First-principles data

When Ni₂AuGa (space group P4/mmm) is calculated with rSCAN, the volume is 12.9 Å³/atom.
We ran optPBE-vdW on MoPt (space group P6̄m2) and found that its density of states within about 0.2 eV of the Fermi level is 0.808 states/eV per atom, its mean Fermi velocity is 5.433 10⁵ m/s, its Drude plasma energy (mean over directions) is 6.817 eV, its Drude plasma energy (in the basal plane) is 7.010 eV, its Drude plasma energy (along c) is 6.413 eV and its resistivity times mean free path, ρλ (mean over directions) is 6.510 10⁻¹⁶ Ω m².
We ran DFT (r2SCAN) on Eu₂Pd₃ (space group Immm) and found that its bulk modulus is 78 GPa.
When InSbSe2 (space group P4/mmm) is calculated with DFT (r2SCAN), the density is 6.294 g/cm³, the mean distance to the nearest neighbour is 2.933 Å, the lattice constant a is 4.212 Å, the lattice constant c is 5.866 Å and the mean distance from the Se site to its 6 nearest neighbours is 2.963 Å.
We ran HISS on Na₂CuBi (space group Cmcm) and found that its calculated band gap is 1.12 eV.
We ran DFT (r2SCAN) on MgCeSn (space group I4/mmm) and found that its energy of formation is -0.59 eV/atom.
We ran DFT (PBEsol) on LaRuNAs (space group P4/nmm) and found that its density of states within about 0.2 eV of the Fermi level is 0.447 states/eV per atom, its shear modulus (Hill average) is 75.67 GPa, its Young's modulus (Hill average) is 195.2 GPa, its elastic constant C11 is 225.6 GPa, its elastic constant C12 is 98.91 GPa and its elastic constant C13 is 114.1 GPa.
When Cu₃Ir₄Ge₂ (space group P3̄m1) is calculated with DFT (PBEsol) (remark: without LO-TO splitting), the top optical phonon is 251 cm-1.
We ran DFT (PBEsol) on Ca₂MgRu₂ (space group Immm) and found that its energy of formation is 0.09 eV/atom.
We ran DFT (r2SCAN) on wurtzite-kesterite Ag₂ZnSnS₄ (+0.75% biaxial strain in the (001) plane) and found that its lowest optical phonon at the zone centre (negative if imaginary) is 34.92 cm⁻¹.
We ran GFN1-xTB (tight binding) on GeSi₅ (space group P3m1) (-1.5% biaxial strain in the (0001) plane) and found that its volume is 21.9 Å³/atom.
We ran DFT (PBEsol) on Ti₃N (space group Cmmm) and found that its energy of formation is -1.07 eV/atom.
When CaCu₂Sn (space group P4/mmm) is calculated with PET-OMat-S (machine-learned potential), the shear modulus (Hill average) is 26.76 GPa, the Young's modulus (Hill average) is 69.54 GPa, the elastic constant C11 is 98.60 GPa, the elastic constant C12 is 34.78 GPa, the elastic constant C13 is 44.03 GPa and the elastic constant C33 is 77.61 GPa.
When PtNiB2 (space group Pmn21) is calculated with hybrid DFT (HSE06), the density of states within about 0.2 eV of the Fermi level is 0.239 states/eV per atom.
When Li₂NaInCl₆ (space group R3) (-0.8% biaxial strain in the (10-10) plane) is calculated with DFT (r2SCAN), the lowest optical phonon at the zone centre (negative if imaginary) is 89.56 cm⁻¹.
We ran DFT (LDA) on SnGe7 (space group I-42m) and found that its volume is 23.1 Å³/atom.